Computed values

Crystal, Symmetry, System, Method, Remark, Result, measured
potassium rubidium tin oxide (KRbSn2O3), No. 166, -, PBE, -, hole effective mass (harmonic mean over directions) 0.248 m0; Voigt–Reuss–Hill shear modulus 19.17 GPa; isotropic Young's modulus in the Voigt–Reuss–Hill (VRH) scheme 45.33 GPa; single-crystal elastic constant C11 72.53 GPa; single-crystal elastic constant C12 20.25 GPa; single-crystal elastic constant C13 4.16 GPa, -
magnesium zinc cadmium oxide (MgZn2CdO4), No. 6, -, WC, -, hole effective mass (harmonic mean over directions) 0.534 m0; MgZn3O4–MgCd3O4 mixing energy (Pm endmembers as reference) 19.88 meV atom⁻¹, -
Ag5Cl3IBr, No. 44, -, PBE, -, hole effective mass (harmonic mean over directions) 0.652 m0, -
hafnium orthosilicate (HfSiO4), No. 141, -, r2SCAN, -, hole effective mass (harmonic mean over directions) 2.381 m0; frequency of the highest optical mode at Γ in the computed cell 1026 1/cm, -
Al8AsP3Sb4, No. 160, -, PBEsol, -, hole effective mass (harmonic mean over directions) 0.219 m0; Al2AsSb–Al2PSb mixing energy (R3m endmembers as reference) 1.025 meV atom⁻¹, -
orthorhombic germanium monoselenide, -, "2D slab, 2 ML", r2SCAN+rVV10, -, hole effective mass (harmonic mean over directions) 0.264 m0, -
aluminum vanadium carbide (AlVC2), No. 160, -, PBE, -, hole effective mass (harmonic mean over directions) 1.297 m0, -
rhombohedral bismuth(III) selenide, No. 166, -, PBEsol+D3(BJ), -, hole effective mass (harmonic mean over directions) 0.225 m0, hole mass 0.12 m_e
barium strontium titanium oxide (BaSr2Ti3O9), No. 164, -, PBEsol, -, hole effective mass (harmonic mean over directions) 1.139 m0, -
tungsten molybdenum oxide (WMoO6), No. 6, -, LDA, doubtful, hole effective mass (harmonic mean over directions) 1.748 m0, -
HfZrTiS6, R3, -, LDA, -, hole effective mass (harmonic mean over directions) 0.626 m0, -
Ba2WTeO8, No. 82, -, PBE, doubtful, hole effective mass (harmonic mean over directions) 3.212 m0, -
Pb3SnGe2P6, No. 157, -, r2SCAN, -, hole effective mass (harmonic mean over directions) 0.431 m0, -
Zr3S4Se2, No. 12, -, PBE+D3(BJ), -, hole effective mass (harmonic mean over directions) 0.560 m0, -
yttrium lutetium oxide (YLuO3), No. 161, -, mBJ, doubtful, hole effective mass (harmonic mean over directions) 2.463 m0, -
alpha-HgI2, P42/nmc, "sheet, 2 layers", GLLB-SC, -, hole effective mass (harmonic mean over directions) 0.794 m0, -
Sb2Ge3O9, No. 176, -, LDA, -, hole effective mass (harmonic mean over directions) 1.415 m0, -
Bi2Sb2Se3Te3, No. 6, -, PBE+D3(BJ), doubtful: the gap is so narrow that the bands may be inverted, hole effective mass (harmonic mean over directions) 0.121 m0, -
Cs2AgInBrCl5, No. 107, -, PBEsol, doubtful, hole effective mass (harmonic mean over directions) 0.553 m0, -
Sn3S2Se4, No. 12, "2D slab, 1-layer slab", r2SCAN+D3(BJ), -, hole effective mass (harmonic mean over directions) 0.404 m0, -
yttrium scandium aluminum nitride (YSc2Al2N5), No. 71, -, PBEsol, -, hole effective mass (harmonic mean over directions) 0.400 m0, -
zirconium hafnium oxide (ZrHf3O8), No. 21, -, PBE, doubtful, hole effective mass (harmonic mean over directions) 1.649 m0, -
Mg14SiGeN12, No. 23, -, PBE, -, hole effective mass (harmonic mean over directions) 1.216 m0; Mg7SiN6–Mg7GeN6 mixing energy (Ibam endmembers as reference) 1.919 meV atom⁻¹, -
Ga5P2As3, No. 44, -, GLLB-SC, -, hole effective mass (harmonic mean over directions) 0.188 m0, -